Compound & System & Method & Remark & Longitudinal sound speed along c at open circuit [km/s] \\
\hline
wurtzite GaN alloyed with La at 33.3% of the cation sites & (0001) thin film under -1% biaxial strain, one quasirandom Ga$_{32}$La$_{16}$N$_{48}$ supercell & PBEsol & not checked against measurements & 5.80 \\
wurtzite AlN with Si on 6.25% of the cation sites and compensating vacancies on 2.08% of the cation sites & (0001) film at -2% biaxial strain, one quasi-random Al44Si3N48 cell & LDA & not checked against measurements & 11.33 \\
wurtzite Al$_{0.75}$Sc$_{0.25}$N:O with 6.25% anion-site substitution and 2.08% of cation sites vacant for charge compensation & stress-free, Al$_{35}$Sc$_{12}$N$_{45}$O$_{3}$ SQS supercell, one configuration & r²SCAN+rVV10 & - & 9.36 \\
wurtzite Al0.75Sc0.25N with In on 2.08% of the cation sites & stress-free, one quasi-random Al35Sc12InN48 cell & HSE06 & - & 9.24 \\
wurtzite GaN with Be on 16.7% of the cation sites and Zr on 16.7% of the cation sites & stress-free, one quasi-random Ga32Be8Zr8N48 cell & HSE06 & not checked against measurements & 7.39 \\
wurtzite AlN alloyed with B at 4.17% of the cation sites & (0001) thin film under +1% biaxial strain, one quasirandom Al$_{46}$B$_{2}$N$_{48}$ supercell & r²SCAN+rVV10 & not checked against measurements & 11.05 \\
wurtzite AlN with Mg on 25% of the cation sites and W on 8.33% of the cation sites & stress-free, one quasi-random Al32Mg12W4N48 cell & r²SCAN & - & 8.41 \\
Ca-Hf co-doped wurtzite AlN with 16.7% Ca and 16.7% Hf on the cation sites & (0001) thin film under +3% biaxial strain, one quasirandom Al$_{32}$Ca$_{8}$Hf$_{8}$N$_{48}$ supercell & PBEsol & not checked against measurements & 6.73 \\
Sr-Zr co-doped wurtzite GaN with 12.5% Sr and 12.5% Zr on the cation sites & stress-free, Ga$_{36}$Sr$_{6}$Zr$_{6}$N$_{48}$ SQS supercell, one configuration & r²SCAN & not checked against measurements & 6.71 \\
wurtzite AlN with Zn on 8.33% of the cation sites and Ti on 8.33% of the cation sites & (0001) film at +2% biaxial strain, one quasi-random Al40Zn4Ti4N48 cell & r²SCAN+rVV10 & not checked against measurements & 9.56 \\
wurtzite AlN alloyed with Y at 25% of the cation sites & stress-free, Al$_{36}$Y$_{12}$N$_{48}$ SQS supercell, one configuration & HSE06 & - & 8.65 \\
wurtzite AlN with O on 12.5% of the anion sites and compensating vacancies on 4.17% of the cation sites & stress-free, Al46N42O6 cell & PBEsol & - & 10.38 \\
wurtzite AlN with Li on 12.5% of the cation sites and P on 12.5% of the cation sites & stress-free, one quasi-random Al36Li6P6N48 cell & PBEsol & - & 9.22 \\
wurtzite AlN alloyed with Y at 16.7% of the cation sites & stress-free, Al$_{40}$Y$_{8}$N$_{48}$ SQS supercell, one configuration & r²SCAN & - & 9.29 \\
wurtzite Ga$_{0.75}$Sc$_{0.25}$N alloyed with In at 12.5% of the cation sites & stress-free, Ga$_{30}$Sc$_{12}$In$_{6}$N$_{48}$ SQS supercell, one configuration & r²SCAN+rVV10 & not checked against measurements & 7.02 \\
wurtzite ZnO with Mg on 41.7% of the cation sites & stress-free, one quasi-random Zn28Mg20O48 cell & PBEsol & not checked against measurements & 6.80 \\